[GGA-PBEsol] SrAlSn (P-6m2): formation energy = -0.44 eV/atom
[r²SCAN] InAlO3 (R32) (remark: doubtful: it includes the strain energy of another functional's geometry): formation energy = -2.52 eV/atom